1. (110)-oriented rutile SnO₂ with a bare surface, reaction Sn(acnac)* + Hacnac(g) → Sn(acnac)2* + H* (on O) (acnac = 4-iminopent-2-en-2-olate) at a top Sn atom (originally bonded to 5 O), 1.29 nm² surface cell: RPBE//r²SCAN+rVV10 (remark: not checked against measurements; a state may be metastable; sensitive to the slab's thickness) reaction energy of ligand uptake 1.08 eV